{"formula": "wurtzite GaN", "sg": "P6₃mc", "case": "Mn–vacancy defect pair (Mn_Ga–v_Ga), charge +2, spin 5/2, about Cs symmetry, nucleus: N with 3 Ga at 1.93 Å, 3.89 Å from the atom with the most spin, mean of 2 alike", "xc": "DD-PBE0 on HSE06 geometries", "remark": "a state with opposed spins is lower; the ground state is unsure", "a_iso(¹⁴N) [MHz]": 6.34, "dipolar hyperfine coupling T of ¹⁴N (A∥ = A_iso + 2T) [MHz]": 7.76, "e²Qq/h (¹⁴N) [MHz]": 4.43, "spin density integrated over the atom's Voronoi cell [electrons]": 0.867}